| crystal | symmetry | system | functional | n-type Seebeck coefficient S (10¹⁹ cm⁻³, 300 K, DOS-proportional scattering) [μV/K] | thermopower at 300 K for 10¹⁹ cm⁻³ hole doping with a scattering rate proportional to the density of states [μV/K] |
|---|---|---|---|---|---|
| Cu3SbS4 | P-43m, cubic | temperature: 300, bands: hse06, doping: 19 | Boltzmann transport with scattering in proportion to the density of states (r²SCAN's bands fitted to HSE06's, with spin-orbit coupling) | -184 | 309 |
| AlGeTe3 | R-3 | temperature: 300, doping: 19 | scattering in proportion to the density of states in r²SCAN | -261 | 356 |